Calculated properties

compound; symmetry; case; theory; remark; volume [Å³ per atom]
TiRh2Ge2; I4/mmm; +1% biaxial strain in the (001) plane; PET-OMat-S (machine-learned potential); -; 16
Mn₂Pt₃; I4/mmm; -; r2SCAN meta-GGA; not the ground state; 15
InGa₃N₂As₂; P3m1; -; PBEsol+D3(BJ); -; 17
GaSCl; P2₁/m; -; PET-OMat-S+D3(BJ) (machine-learned potential); -; 24